{"formula": "CaInMg", "sg": "P4/nmm, tetragonal", "case": "(1 0 0)-oriented surface, 17.8 Å thick", "xc": "rev-vdW-DF2", "remark": "doubtful", "density of states within about 0.2 eV of the Fermi level [states/eV per atom]": 0.545}
{"formula": "AgAu₂SrZn₂", "sg": "P3̄m1, trigonal", "case": "(101̄0)-oriented surface, 11.6 Å thick", "xc": "LDA", "remark": "doubtful", "density of states within about 0.2 eV of the Fermi level [states/eV per atom]": 0.404}
{"formula": "Co₂Hf₂Zn", "case": "film, in (010) orientation,, approximately 10 Å thick, indexed in the ordered unit cell, with Cu on the outermost Co sites", "xc": "HSE06", "density of states within about 0.2 eV of the Fermi level [states/eV per atom]": 0.601}
{"formula": "Pt₂ScZn", "sg": "P4/mmm, tetragonal", "case": "(1 1 0)-oriented surface, 4.7 Å thick", "xc": "r2SCAN", "density of states within about 0.2 eV of the Fermi level [states/eV per atom]": 0.384}